DFT results

With PBEsol, we obtain for the band of the bend of OH bonded to Hf and Si (one mode per cell) at the reacting site after the step Hf-O-H* + TiCl4 → Hf-O-TiCl3* + HCl (earlier: HfCl4 binds at O-H and loses Cl as HCl, then H2O replaces the grafted group's Cl with OH, releasing HCl (three times)) on (101) surface of α-cristobalite SiO₂ with 4.9 Q³ silanols/nm² (cell area 1.6 nm²) (remark: not checked against measurements; the product may have lower forms) an integrated IR absorption intensity per cell, polarised along the surface normal of 170 km/mol. Calculations on the band of the symmetric N-H stretch of weakly hydrogen-bonded NH2 bonded to Si (3 modes per cell) at the reacting site before the step N-H* + RuCp2 → N-Ru(C5H5)* + CpH on β-Si₃N₄(0001) surface terminated with 6.0 NH₂ and 6.0 NH per nm² (cell area 1.5 nm²) with HSE06-D3(BJ) (remark: not checked against measurements) yield an integrated IR absorption intensity per cell, polarised along the surface normal of 0.3 km/mol. With rev-vdW-DF2, we obtain for the band of the antisymmetric Al-O stretch of OH bonded to three Al (7 modes per cell) on chlorinated α-Al2O3(0001), with 5.1 terminal Cl and 5.1 bridging OH per nm² (1.4 nm² cell) (remark: not checked against measurements) an integrated IR absorption intensity per cell, polarised along the surface normal of 53 km/mol. With r²SCAN+rVV10, we obtain for the band of the umbrella of CH3 bonded to O (one mode per cell) at the reacting site before the step OMe* + H* → MeOH (earlier: MeOH dissociates at a bond to H) on bare iridium (111) substrate (cell area 1.0 nm²) (remark: not checked against measurements) an integrated IR absorption intensity per cell, polarised along the surface normal of 1.7 km/mol. Calculations on the band of the in-plane vibration of H bonded to three W (the lower in wavenumber of 2 such; one mode per cell) at the reacting site after the step EtSH → SEt* + H* (EtSH dissociates at a bond to H) on bare W(110) (1.1 nm² cell) with r²SCAN+rVV10 (remark: not checked against measurements; the product may have lower forms) yield an integrated IR absorption intensity per cell, polarised along the surface normal of 0.1 km/mol. Calculations on the band of the Si-B stretch of BH2 bonded to two Si (mixed with the wag of BH2 bonded to two Si; the higher in wavenumber of 2 such; one mode per cell) at the reacting site after the step BH3(g) + H* → BH2* + H2(g) (at a surface Si atom) on H-terminated Si(001)-(2×1) (cell area 2.4 nm²) with rev-vdW-DF2 (remark: not checked against measurements; other bonds also changed, which the equation doesn't show; the product may have lower forms) yield an integrated IR absorption intensity per cell, polarised along the surface normal of 0.8 km/mol. With PBEsol, we obtain for the band of the symmetric N-C stretch of CH3 bonded to N (one mode per cell) at the reacting site before the step NMe2* + H* → HNMe2 (earlier: HNMe2 dissociates at a bond to H) on bare rhodium (111) substrate (cell area 1.0 nm²) (remark: not checked against measurements) an integrated IR absorption intensity per cell, polarised along the surface normal of 3.6 km/mol. Calculations on the band of the symmetric C-H stretch of CH3 bonded to N (one mode per cell) at the reacting site after the step SiMe3(NMe2) → SiMe3* + NMe2* on Mo(110), with half a layer of O in threefold hollows (2×1) (1.1 nm² cell) with rev-vdW-DF2 (remark: not checked against measurements; the product may have lower forms) yield an integrated IR absorption intensity per cell, polarised along the surface normal of 5.6 km/mol. With r²SCAN+rVV10, we obtain for the band of the antisymmetric deformation of CH3 bonded to three Ru (2 modes per cell) at the reacting site after the step AlMe2(OiPr) → AlMe(OiPr)* + Me* on bare ruthenium (0001) substrate (cell area 1.0 nm²) (remark: not checked against measurements; the product may have lower forms) an integrated IR absorption intensity per cell, polarised along the surface normal of 0.2 km/mol. With rev-vdW-DF2, we obtain for the band of the bend of GeH bonded to three Ge (8 modes per cell) at the reacting site after the step Ge-H* + Hf(NEtMe)4 → Ge-Hf(NEtMe)3* + HNEtMe on H-terminated Ge(100)-(2×1) (one H per dimer atom) (cell area 1.3 nm²) (remark: not checked against measurements; the product may have lower forms) an integrated IR absorption intensity per cell, polarised along the surface normal of 1.3 km/mol. With PBEsol, we obtain for the band of the O-H stretch of OH bonded to three Mg (9 modes per cell) at the reacting site before the step O-H* + Hf(NMe2)4 → O-Hf(NMe2)3* + HNMe2 on hydroxylated MgO(111), with 13.1 bridging OH per nm² (0.9 nm² cell) (remark: not checked against measurements; rough, from few k-points) an IR intensity per cell summed over both in-plane directions of 0.0 km/mol. With r²SCAN+rVV10, we obtain for the band of the Si-O stretch of O bonded to Ga and Si (one mode per cell) at the reacting site before the step O-SiH2(NEt2)* + H2O → O-SiH2(OH)* + HNEt2 (earlier: SiH2(NEt2)2 binds at O-H and loses NEt2 as HNEt2) on a-InGaZnO₄ (6.9 OH/nm²) (cell area 1.2 nm²) (remark: not checked against measurements; one small patch, and a learned potential made the glass) an integrated IR absorption intensity per cell, polarised along the surface normal of 17 km/mol.